First-principles data

ωB97M-V/SMD//B3LYP-D4 predicts that the third TS in the oxidation of the In-P linkage of In(OH)2(H2O)-PH2 (cluster model of InP) by H2O2 in water (4 further explicit waters, etchant at 1 mol/L, multistep oxidation; at this point: In-P breaks) has a Wiberg index of the scissile In–P bond to the leaving group of 0.16, an IAO-derived charge of the indium center of 1.53 e and a q_IAO(leaving P) of 0.58 e.